Computed values

ScPd7As2 (I4/mmm), (100) surface, 6.0 Å film by r2SCAN => surface formation energy 1.32 J/m2
Nb₅Cu(101) surface (P4/mmm), 12.4-Å-thick slab by PBEsol => surface formation energy 2.67 J/m2
ordered Cs₀.₄Li₀.₆At(010) surface (C2/m), 7.2-Å-thick slab by HSEsol (remark: doubtful: it includes the strain energy of another functional's geometry) => surface formation energy 0.14 J/m2
orthorhombic BeSiN2 (Pna21), (100) surface, 7.5 Å film by PBEsol => surface formation energy 2.53 J/m2
Au₅Ag₄Al(110) surface (P4/mmm), 8.3-Å-thick slab by LDA (remark: doubtful: it includes the strain energy of another functional's geometry) => surface formation energy 1.49 J/m2
CaRhBi (Pnma), (100) surface, 14.6 Å film by HSE06 (remark: doubtful: it includes the strain energy of another functional's geometry) => surface formation energy 0.76 J/m2
Tl₂PdClBr₃(010) surface (Amm2), 10.1-Å-thick slab by PBEsol => surface formation energy 0.17 J/m2
HfPd₂Cu(110) surface (P4/mmm), 4.7-Å-thick slab by PET-OMat-S (machine-learned potential) => surface formation energy 1.33 J/m2
Fe₄Co₃(100) surface (I4/mmm), 4.2-Å-thick slab by EAM (force field) => surface formation energy 1.94 J/m2
ZrGaSe(100) surface (P4/nmm), 7.3-Å-thick slab by HSE06 (remark: doubtful: it includes the strain energy of another functional's geometry) => surface formation energy 1.37 J/m2
BaRu2O6 (Pbam), (100) surface, 9.0 Å film by MACE-MPA-0 (machine-learned potential) => surface formation energy 0.74 J/m2
URuB₄(010) surface (Cmmm), 9.3-Å-thick slab by HISS (remark: doubtful: it includes the strain energy of another functional's geometry) => surface formation energy 3.06 J/m2
Ti2TaCo3 (Imma), (001) surface, 11.8 Å film by PBEsol => surface formation energy 2.55 J/m2
Pb₄AsI₅(100) surface (C2/m), 9.6-Å-thick slab by HSE06 => surface formation energy 0.04 J/m2
MgNi₅P₂(010) surface (Immm), 12.7-Å-thick slab by BEEF-vdW (remark: doubtful: it includes the strain energy of another functional's geometry) => surface formation energy 1.65 J/m2
Ti₃Nb₂(001) surface (I4/mmm), 7.3-Å-thick slab by PET-MAD-S 1.6 (machine-learned potential) => surface formation energy 1.79 J/m2